r2SCAN predicts that Ag4Cu2Ni3 (Cm) has a mean distance from Cu to its 8 nearest neighbours of 2.472 Å and a mean distance from Ni to its 8 nearest neighbours of 2.517 Å.

r2SCAN gives BaPt2Cu2Au (Cccm) a mean distance from Cu to its 8 nearest neighbours of 2.708 Å.

r2SCAN predicts that Cu5NiAl6 (P2/m) has a mean distance from Cu to its 8 nearest neighbours of 2.554 Å.

r2SCAN predicts that CoCuAu4Sn8 (P-1) has a mean distance from Cu to its 8 nearest neighbours of 2.702 Å.

r2SCAN predicts that La2CuPd5Ni4 (Cmmm) has a mean distance from Cu to its 8 nearest neighbours of 2.535 Å.